Simulation summary

Al4N3P (Pm); PET-OMAD-S (machine-learned potential); Debye temperature (elastic) 706.9 K
V3Cu2 (I4/mmm), at 6 GPa; r²SCAN; computed band gap E_g 0.00 eV
AlAsO4 (Cmmm); HSE06; effective mass of electrons 0.33 m_e
NaCl-type lanthanum phosphide; MS2; computed band gap E_g 0.00 eV
KRbSnCl6 (P3m1); SOGGA; heat of formation -1.49 eV per atom
Ge2S3Se (Pm); HSE06 (remark: doubtful: it includes the strain energy of another functional's geometry); heat of formation -0.19 eV per atom
SrScPO (Pmc21); HSE06; computed band gap E_g 2.23 eV
half-Heusler NbIrSn; r²SCAN; shear modulus (VRH average) 78.44 GPa; Hill-averaged Young's modulus 206.7 GPa; C11 285.3 GPa; C12 140.1 GPa; C44 82.57 GPa
ordered Hf0.25Ti0.75 (Cmcm); rev-vdW-DF2; density of states within about 0.2 eV of the Fermi energy 1.170 states/eV per atom
HgSnAsSb (R3m); r²SCAN; average volume per atom 31.9 Å³/atom
In6As5N (P31m), -1% biaxial strain in the (10-10) plane; r²SCAN; wavenumber of the lowest-lying optical phonon at the Brillouin zone centre (negative if imaginary) 44.56 cm⁻¹
K2CaCdBi2 (P-4m2); r2SCAN+rVV10 (remark: doubtful); directional harmonic mean hole mass ⟨1/m_h*⟩⁻¹ 0.197 m_e